Computed values

We ran SOGGA on a neutral missing O atom (VO) (next to 1 Ir) in IrIn2O6 (Pnnm, No. 58) (36-atom cell, from the pure elements) (remark: doubtful: it includes the strain energy of another functional's geometry) and found that its ΔEf is 1.97 eV.
We ran HSE06 hybrid DFT on a neutral Ca vacancy (14-fold site) in Ca9Sn3O2 (P-3m1) (28-atom cell, from the pure elements) (remark: doubtful: it includes the strain energy of another functional's geometry) and found that its ΔEf is 1.82 eV.
When a neutral Y self-interstitial (Y_i) in YMn2Ga2C (P4/mmm, No. 123) (24-atom cell, from the pure elements) is calculated with r²SCAN+rVV10, the ΔEf is 6.06 eV.
We ran PET-OMat-S (machine-learned potential) on a neutral missing Fe atom (VFe) (next to 6 Fe, 4 Ti and 4 Zr) in ZrTi2Fe3 (P4/mmm, No. 123) (54-atom cell, from the pure elements) and found that its ΔEf is 1.44 eV.